crystal  space group  system  theory  calculated band gap [eV]
ScRh2Si2  I4/mmm  (100) surface, 7.9 Å film  r2SCAN  0.0